| Compound | Symmetry | Case | Method | Remark | Result |
|---|---|---|---|---|---|
| Pd2Au3Cu | #12 | - | hybrid DFT (HSE06) | - | D(E) averaged from about 0.4 eV below to about 0.4 eV above EF 0.269 states/eV per atom |
| YCu4Ga6 | #187 | substitutional Cd impurity at the Ga site (12-fold site), 1 in every 18 substituted | DFT (r2SCAN) | - | D(E) averaged from about 0.4 eV below to about 0.4 eV above EF 0.291 states/eV per atom |
| TiIr2In | #139 | substitutional Hf impurity at the Ti site, x_Hf = 12.5% | hybrid DFT (HSE06) | - | D(E) averaged from about 0.4 eV below to about 0.4 eV above EF 0.212 states/eV per atom |
| Sr2CaInN | #123 | - | TM | - | D(E) averaged from about 0.4 eV below to about 0.4 eV above EF 0.855 states/eV per atom |
| Hf4SbAs2P | #187 | - | rVV10 | - | D(E) averaged from about 0.4 eV below to about 0.4 eV above EF 0.302 states/eV per atom |
| HfZrAsP | #186 | - | OFR2 | - | D(E) averaged from about 0.4 eV below to about 0.4 eV above EF 0.283 states/eV per atom |
| In4BSb5 | #8 | neutral Sb vacancy (next to 4 In), 30-atom supercell | DFT (r2SCAN) | - | D(E) averaged from about 0.4 eV below to about 0.4 eV above EF 0.170 states/eV per atom |
| HfTaAl4 | #216 | substitutional Sc impurity at the Hf site, 1 in every 4 substituted | DFT (r2SCAN) | - | D(E) averaged from about 0.4 eV below to about 0.4 eV above EF 0.391 states/eV per atom |
| Ca2FeIrO6 | #12 | - | DFT (LDA) | not the ground state | D(E) averaged from about 0.4 eV below to about 0.4 eV above EF 0.644 states/eV per atom; spin polarisation in the vicinity of the Fermi level 18.14 %; highest spin moment of any atom 3.390 Bohr magnetons |
| ZrCo5 | #216 | neutral antisite Co on the Zr sublattice, 24-atom supercell | DFT (PBEsol) | - | D(E) averaged from about 0.4 eV below to about 0.4 eV above EF 1.327 states/eV per atom; spin polarisation in the vicinity of the Fermi level -65.37 %; net μ_spin per cell 30.46 Bohr magnetons; highest spin moment of any atom 1.750 Bohr magnetons |
| NbW7 | #123 | - | hybrid DFT (HSE06) | - | D(E) averaged from about 0.4 eV below to about 0.4 eV above EF 0.303 states/eV per atom |
| PuRu2Si2 | I4/mmm | Hf substituting for Pu, 1 in 5 | N12 | - | D(E) averaged from about 0.4 eV below to about 0.4 eV above EF 1.360 states/eV per atom; spin polarisation in the vicinity of the Fermi level 58.78 %; net μ_spin per cell 19.61 Bohr magnetons; highest spin moment of any atom 4.869 Bohr magnetons |